Task: estimate the DFT (r2SCAN) result for a (11-20)-oriented surface of NiAs-type iron monotelluride (film thickness 6.0 Å).
Answer: electronic density of states near the Fermi level (within about 0.4 eV) 0.808 states/eV per atom, spin polarization around the Fermi energy -39.58 % and largest local magnetic moment (spin contribution) 2.605 Bohr magnetons

Task: estimate the DFT-PBEsol result for a (1 1 0)-oriented surface of orthorhombic Cd2ZnTe3 [Cmc21] (film thickness 4.4 Å).
Answer: IP 5.7 eV

Task: estimate the DFT (LDA) result for a sheet of ZrSnS2Se2 [P2/m] (1 layer).
Answer: work function Φ 6.3 eV

Task: estimate the PBE+D3(BJ) result for hexagonal WMoSe2Te2 [P-6m2] (biaxially strained by +1.2% in the (0001) plane).
Answer: computed maximum gap around the Fermi energy 0.681 eV and computed ε(lowest unoccupied) − ε(highest occupied) 0.681 eV

Q: What does DFT-PBEsol give for hexagonal Hf4AlN3 [P63/mmc]?
A: The lattice parameter a is 3.165 Å and the unit cell dimension c is 24.59 Å.

Task: estimate the DFT-PBEsol result for the Ga_Mn defect in manganese metagermanate ilmenite (on 1 of 8 sublattice sites) (remark: doubtful: the moment doesn't fit the electron count, so bands are partly filled on this k-mesh).
Answer: total magnetic moment per cell 4.964 Bohr magnetons and largest local magnetic moment (spin contribution) 4.383 Bohr magnetons

Task: estimate the RPBE result for orthorhombic Ge3Si [Pmn21].
Answer: ΔHf 0.0 eV/atom

Q: What does PW91 give for the neutral V_Cu defect (next to 10 Cu and 2 Ni) in orthorhombic NiCu3 [Cmmm] (cell size N_atoms = 32)?
A: The electronic density of states near the Fermi level (within about 0.4 eV) is 0.571 states/eV per atom.

Q: What does r2SCAN+D3(BJ) give for a two-dimensional structure of rhombohedral In2SeS [R3m] (1L nanosheet)?
A: The computed minimum direct band gap is 2.220 eV.

Task: estimate the DFT (LDA) result for monoclinic BiSb3SeSTe4 [Cm] (remark: doubtful: it includes the strain energy of another functional's geometry).
Answer: ΔHf -0.2 eV/atom

Task: estimate the DFT (LDA) result for the neutral V_S defect (next to 3 Pt) in trigonal SnPtS2Se2 [P3m1] (cell size N_atoms = 24).
Answer: computed ε(lowest unoccupied) − ε(highest occupied) 0.000 eV

Task: estimate the WC result for Sb substituting for Si (site 1 of 2) in TiSiC2 [P3m1] (1 in 8) (remark: doubtful: it includes the strain energy of another functional's geometry).
Answer: substitutional energy 2.6 eV

Q: What does DFT-PBEsol give for cubic Fe6AlInC2 [Fm-3m]?
A: The spin polarization around the Fermi energy is -41.05 %, the Γ-point frequency of the computational cell's topmost phonon branch is 753.2 1/cm and the enthalpy of mixing ΔH_mix from the Pm-3m end members Fe3AlC and Fe3InC is 12.32 meV atom⁻¹.

Q: What does DFT-PBEsol give for a (1 0 0)-oriented surface of tetragonal CoNiSi4 [P4/nmm] (film thickness 5.6 Å)?
A: The work function Φ is 5.0 eV.

Q: What does DFT-PBE give for the Sb_Se defect in trigonal Mg2SnZn3S3Se3 [P31m] (on 1 of 9 sublattice sites)?
A: The lattice parameter a is 7.045 Å, the unit cell dimension c is 7.016 Å, the ⟨d⟩ from the doped site to its 4 NNs is 2.696 Å and the change in cell volume per atom is 0.219 %.

Task: estimate the HSE06@PBE result for C substituting for N in Sr2NCl [R-3m] (under +1% of biaxial strain in the (0001) plane, 1 in 7).
Answer: computed ε(lowest unoccupied) − ε(highest occupied) 1.368 eV, total magnetic moment per cell 1 Bohr magnetons and largest local magnetic moment (spin contribution) 0.197 Bohr magnetons